Calculated properties

r²SCAN+rVV10 run on Au (111) on top of KBr (001) finished: interfacial distance = 3.14 Å